Simulation summary

We ran harmonic transition-state theory on RPBE//rev-vdW-DF2 on the elementary step CH3CH(CH3)OH* → CH3CH(CH3)O* + H* on Br-covered Mo(110) with 5.3 preadsorbed Br atoms per nm² (cell cross-section 1.12 nm^2) (remark: any barrier to entering the layer is left out; may be too fast, as any rise to the separated fragments isn't counted) and found that its log10 of the reaction probability per collision from the gas (300 °C, if the layer doesn't block it) is -10.2.
We ran harmonic transition-state theory on r2SCAN+rVV10//rev-vdW-DF2 on the reaction HCHO* → HCO* + H* on Ru(0001) precovered with 1.3 cod per nm² (1.59 nm² cell, cod: 1,5-cyclooctadiene) (remark: the same calculation in rev-vdW-DF2 missed its lab check on clean surfaces' barriers; any barrier to entering the layer is left out) and found that its log10 of the reaction probability per collision from the gas (300 °C, if the layer doesn't block it) is 0.0.